crystal, case, method, remark, LTC at 300 K with the defect modelled solely by its mass difference ΔM [W/mK], lattice thermal conductivity at 300 K with defect scattering from force-constant changes only [W/mK]
4H-SiC, "W substitutional on C, 4H polytype, C(h) site, neutral, W relaxed off-site into an interstitial-vacancy-like configuration, defect concentration 1×10²⁰ cm⁻³, directionally averaged", PBEsol (partly with r²SCAN force constants) + T-matrix and Boltzmann transport, "the same calculation in r2SCAN missed its lab check; from a small supercell, whose images affect the defect strongly", 127, 199